DFT results

Task: estimate the r²SCAN+rVV10 result for a near-interface Se vacancy in the hBN/1L WSe₂ heterostructure (1.6 Å into the monolayer WSe2 from interface 1) (remark: one site in one model; shallow levels aren't counted; includes a wider rearrangement of the stack).
Answer: energetically favoured charge state with the Fermi level at the valence-band maximum of single-layer WSe₂ 0.00 e and most stable charge state for EF at the CBM of single-layer WSe₂ -1 e

Task: estimate the r²SCAN+rVV10 result for a near-interface Se vacancy in the amorphous Al₂O₃/monolayer WSe₂ stack (1.5 Å into the monolayer WSe2 from interface 2, at a site bonded to 3 W) (remark: one site in one model; shallow levels aren't counted).
Answer: energetically favoured charge state with the Fermi level at the valence-band maximum of single-layer WSe₂ 0.00 e and most stable charge state for EF at the CBM of single-layer WSe₂ -1 e